1. tetragonal GeO2, (F(O)–N(O)) defect complex, lowest-energy structure taken separately for each charge: hybrid DFT (HSE06) (remark: the supercell may bias an open shell's anisotropy; not checked against measurements) P_min (q = +1, EF at VBM), lowest principal value of the elastic dipole tensor Pij (P > 0 for expansion) -1.5 eV, P2 (principal elastic dipole components ordered P1 ≤ P2 ≤ P3, positive = expansive), q = +1, EF = E_VBM 7.8 eV, elastic dipole tensor, max. principal value (q = +1, EF at VBM, > 0 for expansion) 12.5 eV
2. gas-phase ion-pair formation e⁻ + Ir(MeCp)(chd) → Ir(MeCp)⁻ + chd⁺ + e⁻, chd: 1,3-cyclohexadiene: PBE0-D3(BJ)//ωB97X-D3(BJ) (remark: not checked against measurements) 0 K thermochemical threshold energy 11.67 eV